Calculated properties

1. Zn3Mn9O16 (C2): PBE+U lattice parameter along the a axis 8.269 angstrom, lattice parameter b 8.196 angstrom, unit-cell parameter c 9.445 angstrom, lattice angle β of the conventional cell 90.10 deg
2. CdFeO2 (P4/mmm): PBEsol density of states within about 0.2 eV of the Fermi energy 0.533 states/eV per atom, mean Fermi speed 3.517 10⁵ m/s, spin polarization P close to the Fermi level -63.09 %, maximum local spin moment 2.819 μ_B